Within r2SCAN+D3(BJ), NbOBrI2 (No. 12) (-1% biaxial strain in the (010) plane) is found to have a maximum first-shell bond length around niobium of 1.930 angstrom and a strain perpendicular to the (010) plane of 0.053 %.
ZnAu2PdY4 (No. 166) (-2% uniaxial strain along [11-20]) was studied in HISS, where its calculated band gap equals 0.00 eV.
Within r2SCAN+SOC, Mo6Ta5Nb (No. 71) (at 9 GPa) is found to have a calculated band gap of 0.00 eV.
Within DFT (r2SCAN), Sn2Pb5Se2Te5 (No. 160) (at 2 GPa) is found to have a volume change of -3.952 %.
BiCa2KO5 (No. 71) was studied in hybrid DFT (HSE06), where its lattice parameter a equals 4.152 angstrom, its unit-cell parameter b equals 6.021 angstrom, its unit-cell parameter c equals 11.08 angstrom, its D_calc equals 4.896 g/cm^3 and its mean nearest-neighbour (NN) spacing equals 2.212 angstrom.
CoPt (Amm2) was studied in PET-OMat-S (machine-learned potential), where its GH equals 71.16 GPa, its isotropic Young's modulus in the Voigt–Reuss–Hill (VRH) scheme equals 190.3 GPa, its ν_VRH equals 0.337, its isotropic aggregate VP equals 4.312 km/s, its transverse sound velocity vt of the polycrystalline aggregate equals 2.136 km/s and its elastic-constant Debye temperature TD equals 299.6 K. As measured, CoPt (phase not stated) has a Young's modulus of 196.13 GPa (tempered after quenching, partly ordered).
COTe (No. 160) was studied in QSGW, where its calculated band gap equals 6.28 eV.
CuSc3O (No. 127) was studied in DFT (LDA), where its electronic DOS in a window of about ±0.2 eV centered on the Fermi energy equals 0.753 states/eV per atom, its GH equals 69.81 GPa, its isotropic Young's modulus in the Voigt–Reuss–Hill (VRH) scheme equals 176.3 GPa, its c11 equals 220.5 GPa, its c12 equals 75.26 GPa and its c13 equals 74.29 GPa.
PtFeSe4 (No. 14) (on the lattice of FeNiSe4) was studied in DFT (r2SCAN), where its calculated band gap equals 0.00 eV.
Within hybrid DFT (HSE06), TlRhRuTi (No. 216) is found to have a formation energy from the elements of -0.49 eV/atom.
Within GW (G0W0 from r2SCAN), Mg2BaSi2O7 (No. 15) (+1% uniaxial strain along [100]) is found to have a calculated band gap of 7.25 eV.
Within LAK, AuScHg (No. 189) (remark: doubtful: it includes the strain energy of another functional's geometry) is found to have a formation energy from the elements of -0.26 eV/atom.
Within r2SCAN+D4, Mg2Hg3SeSTe3 (C2221) (on the lattice of Mg2Cd3SeSTe3) is found to have a calculated minimum direct energy gap of 0.660 eV.
Within r2SCAN+D3(BJ), C6H2F4 (No. 14) is found to have a formation energy from the elements of -0.70 eV/atom.
Mn2LaGe2N (No. 65) was studied in PET-OMat-S (machine-learned potential), where its bulk modulus B equals 94 GPa.
Within hybrid DFT (HSE06), CrCuRb2Cl6 (No. 164) (spins parallel) is found to have a calculated band gap of 2.18 eV.